First-principles data

r2SCAN predicts that Au2Cu (P-1) has a cell volume per atom of 16 Å³ per atom.
vdW-DF-cx gives IrAg2CuAl4 (P3m1) (+0.8% [11-20] uniaxial strain) a computed bandgap energy of 0.0 eV.
HSE06 gives WVIr2 (P4/mmm) a computed bandgap energy of 0.0 eV.
HSE12s gives Y2NiP (Amm2) a computed bandgap energy of 0.0 eV.
HISS+SOC predicts that ordered PbZn1.5Cd0.5O3 (C2) has an electron effective mass of 0.48 m0.
SevenNet-0 (machine-learned potential) gives ordered LaAl0.75Ga0.25O3 (P-1) (remark: doubtful: the cell is unstable against strain in DFT) a bulk modulus B of 164 GPa.
LDA predicts that Bi4Sb2S3 (P-3m1) has a harmonic mean of the directional hole effective masses of 0.173 m0, a Voigt–Reuss–Hill shear modulus of 30.56 GPa, a VRH Young's modulus of 76.29 GPa, a stiffness matrix element C11 of 106.5 GPa and a stiffness matrix element C12 of 31.79 GPa.
r2SCAN gives Ta4N3 (I4/mmm) (+2.4% uniaxial strain along [001]) a lowest optical phonon frequency at Γ (imaginary shown as negative) of -35.56 cm^-1.
r2SCAN gives TiWCoCu (Pmmm) a density of states within about 0.2 eV of the Fermi energy of 0.836 states/eV per atom and an average Fermi velocity of 3.929 10⁵ m/s.
rev-vdW-DF2 predicts that ScRuZn2 (I4/mmm) (fixed YRuZn2 cell) has a computed bandgap energy of 0.0 eV.
SevenNet-l3i5+D3(BJ) (machine-learned potential) predicts that TlCl2Br (Cm) has a lowest optical phonon frequency at Γ (imaginary shown as negative) of 25.47 cm^-1.
vdW-DF-cx predicts that K2YO6I (Fm-3m) has a formation energy of -1.8 eV per atom.
LDA predicts that K2TeBr4 (I4/mmm) has a bulk modulus B of 16 GPa.
r2SCAN gives ZrCu3S4 (P-43m) (remark: doubtful) a total EPC strength λ of 0.546 and an electronic mean free path at T = 300 K of 1.664 nm.
HSE06 gives BaSr2In3Sn3H3 (R3) a cell volume per atom of 25 Å³ per atom.
r2SCAN gives VCu7 (Fm-3m) a density of states within about 0.2 eV of the Fermi energy of 0.435 states/eV per atom, a spin polarisation in the vicinity of the Fermi level of -3.11 % and a largest local magnetic moment (spin contribution) of 2.285 Bohr magnetons.
PBEsol gives weberite-type La3TaO7 (Cmcm) (-1% [100] uniaxial strain) a cell volume per atom of 15 Å³ per atom.
SevenNet-l3i5 (machine-learned potential) gives NbTaMo4 (Cmmm) a bulk modulus B of 227 GPa.
HSE06 predicts that Ti4Mn (I4/m) (on the lattice of Ti4Mo) has a density of states within about 0.2 eV of the Fermi energy of 1.018 states/eV per atom.
LDA gives Ba4LiZn3Ge4 (I-42m) a density of states within about 0.4 eV of the Fermi energy of 0.366 states/eV per atom.
r2SCAN gives infinite-layer LaNiO2 (-1% (100) biaxial strain) a density of states within about 0.2 eV of the Fermi energy of 0.125 states/eV per atom, a spin polarisation in the vicinity of the Fermi level of 57.76 % and a largest local magnetic moment (spin contribution) of 0.919 Bohr magnetons.
PET-MAD-S 1.6 (machine-learned potential) gives YMgPd6 (P4/mmm) a bulk modulus B of 125 GPa.
r2SCAN+D3(BJ)-ATM gives ordered AuGa0.5Al0.5O2 (Pmma) a formation energy of -1.7 eV per atom.
r2SCAN+D4 gives CuO (P42/mmc) (on the lattice of AgO) a computed bandgap energy of 0.0 eV.